First-principles data

uncoated Cu₂O(111) substrate, ordered monolayer of the alcohol C12H26O (R-OH → RO* + H*, R = dodecyl, H* on a surface anion), 4.84 × 10¹⁴ molecules/cm², 3 per cell
functional: optB88-vdW on rev-vdW-DF2 geometries
remark: this kind of calculation missed its lab check; such changes were mostly too negative; a non-stoichiometric surface may be more stable; not every molecule is bonded to the surface; protons moved, so the layer isn't quite the equation's product; includes a rearrangement of the surface
work function change upon coating (vacuum level shift, no band bending): -1.62 eV

reduced-density amorphous InGaZnO₄ (ρ = 5.24 g cm⁻³), Zn atom (bonded to 4 O; 3.40 Å from the defect) (the lower in coupling of 2 such) at interstitial H (charge -1; as a hydroxyl; nearest metals Zn at 2.4 Å, Zn at 2.4 Å, Ga at 2.7 Å, In at 3.0 Å and Zn at 3.4 Å)
functional: r2SCAN
remark: such values missed their lab check; a learned potential made the glass; metals trap two of the electrons, and in HSE06 such forms are almost never as stable as charge +1; includes a lasting rearrangement of the glass
⁶⁷Zn quadrupole coupling constant (C_Q): -33.6 MHz
electric-field-gradient (EFG) asymmetry η: 0.75

dissociative electron attachment to gas-phase NHBr₂ giving NHBr⁻ (a weakly bound complex of fragments) + Br
functional: CCSD(T)//ωB97X-D3(BJ)
remark: not checked against measurements
0 K thermochemical limit for the reaction: -0.01 eV

GaN, gallium interstitial (Gaᵢ), charge +2, spin 1/2, about C3v symmetry, nucleus: Ga with 3 N at 1.94 to 1.95 Å and 6 Ga at 2.43 to 2.51 Å, part of the defect and with the most spin
functional: PBEsol on HSE06 geometries
remark: the isotropic part lacks core polarization
A_iso(⁶⁹Ga): 3528 MHz
dipolar hyperfine coupling T(⁶⁹Ga) (A∥ = A_iso + 2T): 60.0 MHz

bare Ru(0001), N atom (bonded to 2 C, and to Ru of the surface) of intact adsorbed pyridine, coverage 0.99 per nm²
functional: r2SCAN ΔSCF on r2SCAN+rVV10 geometries
remark: not checked against measurements
core-level N 1s binding-energy shift (relative to N bonded to 2 C in gaseous pyridine, after adding the adsorbate-free surface's work function): -1.42 eV
initial-state part of the N 1s shift (relative to N bonded to 2 C in gaseous pyridine, after adding the adsorbate-free surface's work function): 1.78 eV
final-state (screening) part of the N 1s shift (relative to N bonded to 2 C in gaseous pyridine, after adding the adsorbate-free surface's work function): -3.20 eV

Ti(NH)F₄* → TiF₄* + NH* on N/Ti-terminated TiN(100)
functional: optB88-vdW//rev-vdW-DF2
remark: this method puts whole depositions too far uphill
reaction energy E_rxn, non-interacting separate adsorbates: 0.79 eV

LaF3(0001), ligand transfer F* + Si(CH3)4 → CH3* + SiF(CH3)3, which hands CH3 to a top La atom (originally bonded to 9 F), 1.33 nm² cell
functional: rev-vdW-DF2//r2SCAN+rVV10
remark: r2SCAN+rVV10 missed its lab check on barriers; other bonds change too
backward barrier from the adsorbed product state: 0.33 eV

oxygen-deficient Al-doped rutile TiO₂ (2 Ti-site Al and 1 O vacancy in 8 f.u.), (101) epilayer commensurately strained on MoO₂, most stable atomic arrangement identified, sp. gr. P1, crystallographic axes of ideal rutile
functional: r2SCAN+rVV10
remark: not checked against measurements; the cell is polar, so this may be a frozen ferroelectric's response; undoped rutile TiO2 comes out much too soft; includes local shifts around the defects
ionic polarisation using formal charges: 20.8 μC cm⁻²

AlSb in F-43m, intrinsic stacking fault on (111), under 3% compressive strain along the plane's normal, counting the work against that constant stress
functional: LDA on r2SCAN geometries
−eΔφ across the fault, going toward the cation face (φ = electrostatic potential): 0.010 eV

gas-phase reaction HfCl4(thf) → HfCl4 + THF, thf: tetrahydrofuran
functional: a collision-limit estimate on ωB97M(2)//PBE0-D3(BJ)
remark: not checked against measurements
upper bound on log10(k∞/s⁻¹) at 200 °C: 7.5
upper bound on log10(k∞/s⁻¹) at 300 °C: 9.4
upper bound on log10(k∞/s⁻¹) at 400 °C: 10.6

clean RuAl(110) surface after uptake of 23.9 H atoms/nm², surface unit cell of 1.00 nm²
functional: r2SCAN+rVV10
remark: r2SCAN+rVV10's magnetism here may be an artefact
number of broken back bonds per cell: 0.0

titanium-doped, cation-deficient Al₀.₆₇Sc₀.₃₃N, hexagonal BN-like polymorph with planarity enforced, 6.25% dopant and 2.08% compensating vacancies on cation sites, no applied stress, one SQS realization with cell contents Al₂₈Sc₁₆Ti₃N₄₈
functional: HSE06 on r2SCAN+rVV10 geometries
remark: this method missed its lab check
calculated bandgap energy (counting any defect levels): 2.38 eV